Simulation summary

formula	space group	case	theory	remark	result	experiment
A15 V<sub>3</sub>Au	Pm-3n	-	r2SCAN	-	density of electronic states g(E) within roughly 0.2 eV on either side of the Fermi level 1.600 states/eV per atom; G<sub>VRH</sub> 83.00 GPa; polycrystalline Young's modulus (Hill) 219.7 GPa; single-crystal elastic constant C11 390.4 GPa; single-crystal elastic constant C12 116.1 GPa; single-crystal elastic constant C44 58.58 GPa	-
V-Fe-Rh-Pt compound VFeRhPt	Pmmm	under an applied pressure of 6 GPa	PBEsol	doubtful	average volume per atom 12.8 A^3/atom	-
La<sub>3</sub>AsS<sub>3</sub>	P2<sub>1</sub>/m	+1.6% strain applied along the [001] axis	r2SCAN+SOC	-	energy difference ΔE with respect to the unstrained lattice 1.693 meV per atom; uniaxial stress (+ tensile, − compressive) 1.154 GPa	-
CsCl-type RhIn	Pm-3m	(110) plane strained biaxially by -0.5%	SevenNet-0 (machine-learned potential)	-	energy difference ΔE with respect to the unstrained lattice 0.574 meV per atom; direction-averaged in-plane stress σ<sub>ip</sub> (positive for tension) -1.093 GPa	-
GeSb<sub>6</sub>S<sub>10</sub>	R-3m	under an applied pressure of 0.5 GPa	HLE17	-	theoretical E<sub>g</sub>^dir 0.888 eV	-
GaAl2BP4	Imm2	-	r2SCAN	-	average volume per atom 18.4 A^3/atom	-
IrRhCoCu	P3m1	spins tetrahedral	LDA	-	density of electronic states g(E) within roughly 0.4 eV on either side of the Fermi level 1.437 states/eV per atom; maximum local spin moment 1.432 μ_B	-
RbCuC<sub>2</sub> (rubidium copper carbide)	P4<sub>2</sub>/mmc	-	rMGGAC	doubtful	m<sub>h</sub>* (harmonic average over directions) 1.179 mₑ	-
Pt4Cu3Al	I4/mmm	-	vdW-DF2	-	density of electronic states g(E) within roughly 0.2 eV on either side of the Fermi level 0.395 states/eV per atom	-
rhombohedral bismuth iron oxide	R3c	+1.8% shear, axes [0001] and [11-20]	vdW-DF-cx	-	maximum local spin moment 3.701 μ_B	unstrained BiFeO3 (R3c): ordered moment = 3.8 μB (for Fe, approximate)
Ni<sub>5</sub>AlSe<sub>2</sub> (nickel aluminum selenide)	I4/mmm	(001) plane strained biaxially by +2.25%	r2SCAN+D3(BJ)	-	theoretical energy band gap 0.00 eV	-
C<sub>4</sub>H<sub>10</sub>	P2<sub>1</sub>/c	under an applied pressure of 3 GPa	PBEsol	-	theoretical E<sub>g</sub>^dir 7.232 eV	-
Ba-La-Hg compound BaLa<sub>2</sub>Hg<sub>4</sub>	Immm	-	AM05	doubtful: it includes the strain energy of another functional's geometry	formation energy -0.51 eV/atom	-
SnTe	P63/mmc	started as NiAs type	WC	-	density of electronic states g(E) within roughly 0.2 eV on either side of the Fermi level 0.180 states/eV per atom; average electron speed at the Fermi level 6.016 10⁵ m/s	-
Ru-Pt compound Ru<sub>7</sub>Pt	P4/mmm	-	r2SCAN	-	theoretical energy band gap 0.00 eV	-
La2Ir3NiP4	P-4m2	-	CHGNet 0.3.0 (machine-learned potential)	-	average volume per atom 16.9 A^3/atom	-
PbVF<sub>6</sub> (lead vanadium fluoride)	R-3	using the PbMoF<sub>6</sub> cell parameters	r2SCAN	-	theoretical energy band gap 0.00 eV	-
ZnScAlTe4	I-4	-	GAM	-	theoretical E<sub>g</sub>^dir 1.724 eV	-
C<sub>10</sub>H<sub>24</sub>N<sub>2</sub>NiO<sub>6</sub>	C2	under an applied pressure of 3 GPa	HISS	-	net spin moment 0.05 μB/atom	-
W<sub>3</sub>VCrN<sub>5</sub> (tungsten vanadium chromium nitride)	R3m	under an applied pressure of 4.5 GPa	PBEsol	not the ground state	density of electronic states g(E) within roughly 0.2 eV on either side of the Fermi level 0.616 states/eV per atom; DOS spin polarization near E<sub>F</sub> 13.88 %; maximum local spin moment 2.344 μ_B	-
monoclinic Ga₂SeSTe	No. 9	-	HSE06	-	conduction-band effective mass 0.39 mₑ	-
ZnTa<sub>2</sub>O<sub>6</sub> (zinc tantalate)	P4<sub>2</sub>/mnm	-	PBEsol	doubtful: two programs disagree under PBEsol	extinction coefficient at 193 nm 1.275	-
Pb<sub>4</sub>SbAsBr<sub>2</sub>	I-4m2	+4.5% biaxial (001) strain at constant perpendicular cell length	PBEsol	-	theoretical energy band gap 0.00 eV	-
ordered BiSn<sub>0.5</sub>Ge<sub>0.5</sub>SbTe<sub>4</sub>	Pm	-	rev-vdW-DF2	-	average volume per atom 32.6 A^3/atom	-